Calculated properties

compound	space group	functional	result
KNa₄CuO₂Se	P4/mmm	r2SCAN	volume per atom 20.7 A^3/atom
ZnMo8O10	I41	r2SCAN+U shifted to the HSE06 gap	n_∞ 3.30; electronic part of the relative permittivity (ε_el) 10.9; index of refraction at 589 nm 3.51; birefringence in the long-wavelength limit 0.126; birefringence (λ = 589 nm) 0.333; photon energy at which the direct absorption coefficient reaches 1 μm⁻¹ 0.86 eV
SrMgZnSn₂ intermetallic	P4/nmm	r2SCAN	elastic stiffness C11 77.8 GPa; elastic stiffness C12 38.4 GPa; elastic stiffness C13 24.9 GPa; elastic stiffness C33 104 GPa; elastic stiffness C44 33.7 GPa; elastic stiffness C66 25.8 GPa
potassium thallium uranium oxide (KTlUO₄)	I4mm	r2SCAN shifted to the HSE06 gap + spin-orbit coupling	n_o(589 nm) 2.07; refractive index at 589 nm for light polarized along c 2.10
C₁₁H₂₁NO₇	P2₁	r2SCAN+rVV10	N 2p orbital occupancy per atom 3.8; occupied N 2p band center relative to the valence band maximum -5.13 eV
Hf₁₀AuSn₇ intermetallic	P3̄1m	r2SCAN	formation enthalpy -0.46 eV atom⁻¹
Sc₂RhGa intermetallic	P4/mmm	r2SCAN	shortest Sc–Ga distance 2.84 Å; shortest Sc–Rh distance 2.84 Å
AgTeSe₄	P2/c	r2SCAN+rVV10	elastic stiffness C44 1.3 GPa; elastic stiffness C55 8.4 GPa; elastic stiffness C66 9.0 GPa; elastic stiffness C15 -0.6 GPa; elastic stiffness C25 1.8 GPa; elastic stiffness C35 5.0 GPa
Mg₃CoRh₂Sn₃ intermetallic	P6̄2m	r2SCAN	Co 3d orbital occupancy per atom 8.0; band center ε_3d − E_F of occupied Co states -1.77 eV; Rh 4d orbital occupancy per atom 8.7; band center ε_4d − E_F of occupied Rh states -2.16 eV; Sn 5s orbital occupancy per atom 1.5; band center ε_5s − E_F of occupied Sn states -7.74 eV
CaSc₃Ru₂ intermetallic	P4/mmm	r2SCAN	hyperbolic bandwidth 0.00 eV; average interband contribution to Im(ε) in the 800–2500 nm range 28
potassium lead mercury bromide (K₂PbHgBr₆)	R3	r2SCAN+rVV10	Bader volume averaged over K sites 22.8 Å³; Bader volume averaged over Pb sites 24.9 Å³; Bader volume averaged over Hg sites 21.2 Å³; Bader volume averaged over Br sites 41.3 Å³
LaCu2Zn9	I41/amd	r2SCAN	volume per atom 15.3 A^3/atom
cesium telluride (Cs₂Te₃)	Cmc2₁	r2SCAN+rVV10	Bader volume averaged over Cs sites 40.9 Å³; Bader volume averaged over Te sites 47.1 Å³
CaCuZn₆ intermetallic	P4/mmm	r2SCAN	imaginary part of the interband dielectric function at 3 eV 4.0; imaginary part of the interband dielectric function at 5 eV 3.6
La₂(SeO₃)₃	P1̄	r2SCAN	La 5d orbital occupancy per atom 1.1; occupied La 5d band center relative to the valence band maximum -3.10 eV; La 4f orbital occupancy per atom 0.2; occupied La 4f band center relative to the valence band maximum -2.01 eV; Se 4p orbital occupancy per atom 2.1; occupied Se 4p band center relative to the valence band maximum -4.60 eV
La₂Mg₂Co intermetallic	P4/mmm	r2SCAN	volume dependence of the magnetic moment, ∂ln m/∂ln V 4.24; modulus of hydrostatic compression 42.8 GPa